r2SCAN meta-GGA predicts that Cs2MnTe2 (space group Ibam) has a largest local moment of 4.35 Bohr magnetons, a magnetization of 0.00 T and a FM stabilisation energy against the most favourable competing order of -86 meV per magnetic atom.
r2SCAN meta-GGA gives KMn2CuAs2 (potassium manganese copper arsenide) (space group I4/mmm) a largest local moment of 4.04 Bohr magnetons, a magnetization of 0.00 T and a FM stabilisation energy against the most favourable competing order of -392 meV per magnetic atom.